Calculated properties

Task: estimate the rev-vdW-DF2 result for Ti(CH3NCH2)(N(CH3)2)Cl2 at the N/Ti-terminated TiN(100) surface.
Answer: d(Ti_ads–N_surf), shortest 2.08 angstrom, d_min(Ti_ads-Ti_surf) 2.98 angstrom, d(C_ads–Ti_surf), shortest 2.38 angstrom, d(N_ads–Ti_surf), shortest 2.20 angstrom, d(Cl_ads–Ti_surf), shortest 2.48 angstrom and length of the Ti–C bond in the adsorbed state 2.31 angstrom